Computed values

Bis(1-dimethylamino-2-propoxo)copper adsorbed on bare Cu(111) (1.48 nm² cell) was studied in r²SCAN+rVV10 (remark: a lower, reacted state exists), where its shortest distance from the molecule's O to the surface's Cu equals 2.02 angstrom, its shortest Cu_mol···Cu_surf contact equals 2.55 angstrom, its maximum relative elongation of the molecule's Cu–N bonds on adsorption equals 16 % and its adsorbate net charge from Bader analysis equals -0.39 e.